Calculations on AgAlTeSe (#9) with r²SCAN and r²SCAN+rVV10 (remark: signs depend on the cell's orientation) yield a r42 (electronic contribution) of -2.21 pm/V, a r51 (electronic contribution) of 2.09 pm/V, a r23 (electronic contribution) of -2.13 pm/V, a r13 (electronic contribution) of 2.02 pm/V, a r53 (electronic contribution) of 0.93 pm/V and a r11 (electronic contribution) of 0.67 pm/V.

Calculations on WMo₃Se₂S₆ (#156) with r²SCAN and r²SCAN+rVV10 (remark: signs depend on the cell's orientation) yield a r33 (electronic contribution) of -0.19 pm/V, a r22 (electronic contribution) of 0.16 pm/V, a r51 (electronic contribution) of -0.06 pm/V and a r13 (electronic contribution) of -0.03 pm/V.